{"compound": "rearranged form of amorphous InGaZnO4 with OH, then modified (added HCl: 1.7 per nm²)", "system": "recoil ejection of Cl from the surface, kick along the outward normal to the Cl atom, which has 1 Cl-Ga bond to the surface and is outermost, 1.16 nm² cell at 0 K, one trajectory after a recoil of 5.369 eV", "method": "r2SCAN molecular dynamics", "remark": "a learned potential made the glass", "rise of the Cl (at 10.3 fs) [Å]": 0.54, "rise of the Cl (at 20.8 fs) [Å]": 1.03, "rise of the Cl (at 32.8 fs) [Å]": 1.51, "rise of the Cl (at 47.8 fs) [Å]": 2.01, "rise of the Cl (at 65.8 fs) [Å]": 2.50, "rise of the Cl (at 86.8 fs) [Å]": 3.00}